First-principles data

| Crystal | Space group | Case | Theory | Shortest Be–O bond length, q = -1 [Å] | Displacement of Be from the lattice site in charge state -1 [Å] |
|---|---|---|---|---|---|
| YAG (YAG) | Ia-3d | Be replacing Al, Wyckoff 24d, CN = 4 (O), d_avg = 1.77 Å | DD-RSH-CAM | 1.71 | 0.00 |